Computed values

Q: What does MS0 give for Bi substituting for Se in Be3ZnSe4 [P-43m] (1 in 32) (remark: doubtful: it includes the strain energy of another functional's geometry)?
A: The substitution energy is 3.94 eV.

Q: What does optPBE-vdW give for Ni_Au (site 1 of 2) in Au₃Ag₁₂Cu [P4/mmm, no. 123] (1 in 6) (remark: doubtful: it includes the strain energy of another functional's geometry)?
A: The substitution energy is 0.96 eV.

Q: What does DFT-HSE06 give for S substituting for P (8-fold site) in WP2 [C2/m] (1 in 24)?
A: The substitution energy is 0.79 eV.

Task: estimate the rVV10 result for Cr_Mo (next to 3 S and 3 Se) in TaMoS₃Se [P1, no. 1] (1 in 4).
Answer: substitution energy 0.63 eV

Q: What does DFT (LDA) give for Si_In in MgZr₄InC₂ [P6̄m2, no. 187] (1 in 4) (remark: doubtful: it includes the strain energy of another functional's geometry)?
A: The substitution energy is 0.10 eV.

Q: What does DFT-HSE06 give for La_Ba (14-fold site) in Ba₃Ga₂Al₃ [P6₃/mmc, no. 194] (1 in 12) (remark: doubtful: it includes the strain energy of another functional's geometry)?
A: The substitution energy is -0.69 eV.

Task: estimate the WC result for Cu_Zn (site 3 of 4) in ordered Cd₀.₅Zn₀.₅S₀.₈₇₅Se₀.₁₂₅ [P3m1, no. 156] (1 in 12) (remark: doubtful: it includes the strain energy of another functional's geometry).
Answer: substitution energy 1.99 eV

Q: What does rVV10 give for an Er substitutional on Sn in 4H-SnS$_2$ [P6$_3$mc, no. 186] (1 in every 8 substituted)?
A: The substitution energy is -2.61 eV.

Task: estimate the MACE-MPA-0 (machine-learned potential) result for Au_Fe (next to 6 Ga and 3 U) in U₃Fe₂PtGa₃ [P3, no. 143] (1 in 6).
Answer: substitution energy -0.38 eV

Task: estimate the r2SCAN+D3(BJ) result for Br_Te (site 2 of 2) in ordered W₀.₅Mo₀.₅SeTe [P3̄m1, no. 164] (1 in 16).
Answer: substitution energy 0.03 eV

Task: estimate the DFT-r2SCAN result for Bi substituting for Si in Ir3Si [I4/mcm] (1 in 8).
Answer: substitution energy 4.22 eV

Task: estimate the r2SCAN+D3(BJ) result for Si substituting for Ga (site 3 of 3) in Ga7P6As [R3] (1 in 14).
Answer: substitution energy 1.70 eV